Compound; Symmetry; Case; Theory; Remark; Result
cubic sodium metatantalate; -; -; TASK; doubtful; directionally averaged hole effective mass (harmonic mean) 1.571 m₀
NiAs-type baria; P63/mmc; -; LDA; doubtful; directionally averaged hole effective mass (harmonic mean) 1.069 m₀
BaNiO3; P63mc; +2% biaxial strain in the (10-10) plane; r2SCAN; -; directionally averaged hole effective mass (harmonic mean) 2.060 m₀
ordered Mg0.25Hg0.5Zn0.25Te; Pmm2; -1% axial strain in the [001] direction; PBEsol; -; "directionally averaged hole effective mass (harmonic mean) 0.086 m₀; E_strain 0.260 meV/atom; σ_uniaxial (tensile > 0) -0.243 GPa"
C6H8I2N2Ni; P2/c; -; LDA; doubtful; directionally averaged hole effective mass (harmonic mean) 3.772 m₀
AlBiF6; R-3; -; PBEsol; doubtful; directionally averaged hole effective mass (harmonic mean) 6.794 m₀
Ag3HfNaTe4; P-43m; +1.6% axial strain in the [001] direction; PBEsol; -; "directionally averaged hole effective mass (harmonic mean) 0.466 m₀; E_strain 0.669 meV/atom; σ_uniaxial (tensile > 0) 0.469 GPa"
C16H14IN3Se2; P1; -; vdW-DF-cx; doubtful; directionally averaged hole effective mass (harmonic mean) 4.118 m₀
C9H6AuClN3PS3; P-1; at 6 GPa; BLYP+D3(BJ); -; directionally averaged hole effective mass (harmonic mean) 1.460 m₀
C4H5BrClN3; P-1; at 0.5 GPa; r2SCAN+D3(BJ); doubtful; directionally averaged hole effective mass (harmonic mean) 1.513 m₀
ordered Ba0.5Sr0.5Cl2; P4/mmm; +1.6% biaxial strain parallel to (110); LDA; -; "directionally averaged hole effective mass (harmonic mean) 0.940 m₀; E_strain 3.596 meV/atom; average of the two in-plane principal stresses (tension taken as positive) 1.276 GPa"
ordered Zn0.8Hg0.2Se0.2Te0.8; P1; +2.4% (001) biaxial strain, out-of-plane dimension fixed; PBEsol; -; "directionally averaged hole effective mass (harmonic mean) 0.109 m₀; E_strain 10.55 meV/atom; average of the two in-plane principal stresses (tension taken as positive) 2.499 GPa"